First-principles data

* trigonal LuPtSn (P31m), neutral antisite tin on the platinum sublattice (next to 3 Lu and 6 Sn), pure-element reservoirs, 27-atom supercell: SOGGA11 (remark: doubtful: it includes the strain energy of another functional's geometry) ΔEf 3.37 eV
* Pb8Se5Te3 (R-3m): DFT (r2SCAN) length of lattice vector a 4.463 angstrom, cell parameter along the c axis 87.36 angstrom
* (010) orthorhombic Sc7Co2Se2 surface (Imm2), film thickness 13.8 Å: DFT (r2SCAN) electron work function 3.80 eV
* orthorhombic W2Ir5Pt (Amm2), neutral platinum vacancy, cell size N_atoms = 32: DFT (r2SCAN) N(E) within ~0.4 eV of EF 0.583 states/eV per atom
* Nb2AlC MAX phase, mercury on the aluminum site, sublattice concentration 1/8: optB88-vdW (remark: doubtful: it includes the strain energy of another functional's geometry) substitution energy 0.21 eV
* Zr2TiMoC4 (R3m), neutral C interstitial, 32-atom cell: DFT (LDA) N(E) within ~0.4 eV of EF 0.264 states/eV per atom
* monoclinic ordered Ag2CdSi0.5Ge0.5S4 (Pm): AM05 (remark: doubtful: it includes the strain energy of another functional's geometry) formation energy from the elements -0.35 eV per atom
* rhombohedral Sc2S3 (scandium(III) sulfide) (R-3c), (10-10) facet, film thickness 7.4 Å: DFT (r2SCAN) valence band maximum below the vacuum level 6.60 eV